MACE-MPA-0 (machine-learned potential) run on Ti8AgAuIn6 in I4/mmm finished: mean atomic volume = 18.6 Å³ per atom